Calculated properties

| Formula | Space group | Theory | Average ε∞ | Directionally averaged lattice thermal conductivity κL at 300 K [W/m-K] | κL (⊥ c, 300 K) [W/m-K] | Lattice thermal conductivity in the c direction at 300 K [W/m-K] | Orientation-averaged phonon thermal conductivity at 300 K for isotopically pure material [W/m-K] | n∞ (orientational average) |
|---|---|---|---|---|---|---|---|---|
| BaSr2Mg6N6 | P-31m | PBEsol | 6.444 | 5.685 | 6.273 | 4.508 | 5.743 | 2.539 |